Calculated properties

Formula	Space group	System	Method	Remark	Result
Ir	Fm-3m, cubic	unsupported 1.78-nm-thick nanosheet with (111) faces, made, 8-layer slab at 300 K, current in the [10-1] direction, from site projections within atomic spheres	DFT-r2SCAN	-	share of the ballistic conductance (layer 1 from the top) 14.8 %; share of the ballistic conductance (layer 2 from the top) 12.8 %; share of the ballistic conductance (layer 3 from the top) 11.3 %; share of the ballistic conductance (layer 4 from the top) 11.1 %
MoP	P-6m2, hexagonal	unsupported 1.12-nm-thick nanosheet with (10-10) faces, made, [0001] transport at 300 K, asymmetrically terminated film of 8 atomic planes, P-terminated top side decorated with ordered F adatoms at an areal density of 9.7 nm⁻², using atomic-sphere projection weights	DFT-r2SCAN	-	share of the ballistic conductance (on the adsorbed F) 0.9 %; share of the ballistic conductance (layer 1 from the top, P) 1.6 %; share of the ballistic conductance (layer 2 from the top, Mo) 32.4 %; share of the ballistic conductance (layer 3 from the top, P) 2.1 %; share of the ballistic conductance (layer 4 from the top, Mo) 19.4 %; share of the ballistic conductance (layer 5 from the top, P) 1.1 %
NiSi	Pnma	free-standing 0.51 nm thick (100) film, 8 atomic layers, both faces Si-terminated and cut 0.87 Å above the next Ni layer, 300 K, current along [010], by projection on atomic spheres	DFT-r2SCAN	-	share of the ballistic conductance (layer 1 from the top, Si) 7.2 %; share of the ballistic conductance (layer 2 from the top, Ni) 21.0 %; share of the ballistic conductance (layer 3 from the top, Ni) 17.4 %; share of the ballistic conductance (layer 4 from the top, Si) 4.4 %
MoSi2	I4/mmm, tetragonal	unsupported 0.78-nm-thick nanosheet with (001) faces, made, 6 atomic planes, both surfaces ending in Si 1.29 Å above the adjacent Mo plane as cut, ordered N overlayer adsorbed on the upper surface at 9.7 atoms nm⁻², current in the [010] direction at 300 K, from atomic-sphere projections	DFT-r2SCAN	-	share of the ballistic conductance (on the adsorbed N) 10.0 %; share of the ballistic conductance (layer 1 from the top, Si) 2.2 %; share of the ballistic conductance (layer 2 from the top, Mo) 37.4 %; share of the ballistic conductance (layer 3 from the top, Si) 2.5 %; share of the ballistic conductance (layer 4 from the top, Si) 1.9 %; share of the ballistic conductance (layer 5 from the top, Mo) 36.0 %
CoSi	P213, cubic	unsupported 0.88-nm-thick nanosheet with (100) faces, made, 16 atomic layers thick, Co/Si termination on both sides, each cut 0.87 Å above the adjacent Co/Si layer, at 300 K, current ∥ the less conductive in-plane <100> axis, atomic-sphere projection	DFT-r2SCAN	magnetic here, unlike the bulk, perhaps spuriously; functionals differ widely on its moments	share of the ballistic conductance (layer 1 from the top, Co) 11.1 %; share of the ballistic conductance (layer 2 from the top, Si) 1.0 %; share of the ballistic conductance (layer 3 from the top, Si) 1.8 %; share of the ballistic conductance (layer 4 from the top, Co) 15.2 %; share of the ballistic conductance (layer 5 from the top, Co) 11.1 %; share of the ballistic conductance (layer 6 from the top, Si) 0.7 %
CoSi2	Fm-3m, cubic	unsupported 3.07-nm-thick nanosheet with (111) faces, made, atomic layers: 30, termination: Si on Co (both surfaces), as-cut outer layer spacing: 0.77 Å, temperature: 300 K, current direction: [10-1], projection: atomic spheres	DFT-r2SCAN	-	share of the ballistic conductance (layer 7 from the top, Si) 1.0 %; share of the ballistic conductance (layer 8 from the top, Co) 7.5 %; share of the ballistic conductance (layer 9 from the top, Si) 0.9 %; share of the ballistic conductance (layer 10 from the top, Si) 1.0 %; share of the ballistic conductance (layer 11 from the top, Co) 7.2 %; share of the ballistic conductance (layer 12 from the top, Si) 0.9 %
Cu	Fm-3m	free-standing 1.24 nm thick (111) film, 6 atomic layers, with 9 H atoms/nm² adsorbed in an ordered layer on the top face, 300 K, current along [10-1], by projection on atomic spheres	DFT-r2SCAN	-	share of the ballistic conductance (on the adsorbed H) 0.9 %; share of the ballistic conductance (layer 1 from the top) 15.4 %; share of the ballistic conductance (layer 2 from the top) 16.0 %; share of the ballistic conductance (layer 3 from the top) 17.0 %; share of the ballistic conductance (layer 4 from the top) 17.3 %; share of the ballistic conductance (layer 5 from the top) 16.3 %
Mo	Im-3m, cubic	isolated [100] nanowire with a diameter of 1.69 nm, made, 45 atoms/cell, 300 K, I ∥ wire axis, site-projected within atomic spheres	DFT-r2SCAN	-	share of the ballistic conductance (on the undercoordinated atoms) 66.0 %
TiN	Fm-3m, cubic	isolated [100] nanowire with a diameter of 0.96 nm, made, periodic Ti16N16 cell of 32 atoms, current parallel to the wire at 300 K, weighted by atomic-sphere projections	DFT-r2SCAN	magnetic here, unlike the bulk, perhaps spuriously; its moments gain little, and may vanish with more k-points	share of the ballistic conductance (on the undercoordinated atoms) 70.0 %
Rh	Fm-3m, cubic	unsupported 0.66-nm-thick nanosheet with (111) faces, made, slab of 3 atomic layers, ordered O adlayer (8 atoms/nm²) on the top surface, 300 K, transport along [10-1], projected onto atomic spheres	DFT-r2SCAN	magnetic here, unlike the bulk, perhaps spuriously; functionals differ widely on its moments	share of the ballistic conductance (on the adsorbed O) 2.2 %; share of the ballistic conductance (layer 1 from the top) 27.9 %; share of the ballistic conductance (layer 2 from the top) 36.5 %; share of the ballistic conductance (layer 3 from the top) 33.4 %
NiSi2	Fm-3m, cubic	unsupported 0.31-nm-thick nanosheet with (111) faces, made, atomic layers: 3, termination: Si on Ni (both surfaces), as-cut outer layer spacing: 0.78 Å, temperature: 300 K, current direction: [10-1], projection: atomic spheres	DFT-r2SCAN	-	share of the ballistic conductance (layer 1 from the top, Si) 17.7 %; share of the ballistic conductance (layer 2 from the top, Ni) 64.7 %
Al	Fm-3m, cubic	unsupported 1.13-nm-thick nanosheet with (110) faces, made, 8-layer slab at 300 K, current in the [1-10] direction, from site projections within atomic spheres	DFT-r2SCAN	-	share of the ballistic conductance (layer 1 from the top) 14.6 %; share of the ballistic conductance (layer 2 from the top) 11.8 %; share of the ballistic conductance (layer 3 from the top) 11.6 %; share of the ballistic conductance (layer 4 from the top) 12.0 %
Ag	Fm-3m	free-standing 1.51 nm diameter [110] nanowire, 30 atoms per repeat, 300 K, current along the wire, by projection on atomic spheres	DFT-r2SCAN	-	share of the ballistic conductance (on the undercoordinated atoms) 53.0 %
CuAl2	I4/mcm, tetragonal	unsupported 2.9-nm-thick nanosheet with (100) faces, made, 29 atomic planes thick, aluminum outermost on each side, initially 1.09 Å from the aluminum plane beneath, conduction along [001] at 300 K, decomposed by atomic-sphere weights	DFT-r2SCAN	-	share of the ballistic conductance (layer 13 from the top, Al) 2.4 %; share of the ballistic conductance (layer 14 from the top, Al) 2.5 %; share of the ballistic conductance (layer 15 from the top, Cu) 6.0 %
RhAl	Pm-3m	free-standing 3.01 nm thick (111) film, 35 atomic layers, both faces Al-terminated, 300 K, current along [10-1], by projection on atomic spheres	DFT-r2SCAN	-	share of the ballistic conductance (layer 13 from the top, Al) 0.4 %; share of the ballistic conductance (layer 14 from the top, Rh) 5.3 %; share of the ballistic conductance (layer 15 from the top, Al) 0.4 %; share of the ballistic conductance (layer 16 from the top, Rh) 5.3 %; share of the ballistic conductance (layer 17 from the top, Al) 0.4 %; share of the ballistic conductance (layer 18 from the top, Rh) 5.3 %
RuAl	Pm-3m, cubic	unsupported 0.78-nm-thick nanosheet with (111) faces, made, 9 atomic planes, Al termination on each side, ordered H adsorption on the top surface at 6.5 atoms nm⁻², [10-1] transport at 300 K, from projections onto atom-centered spheres	DFT-r2SCAN	-	share of the ballistic conductance (layer 6 from the top, Ru) 13.4 %; share of the ballistic conductance (layer 7 from the top, Al) 1.1 %; share of the ballistic conductance (layer 8 from the top, Ru) 33.5 %; share of the ballistic conductance (layer 9 from the top, Al) 2.9 %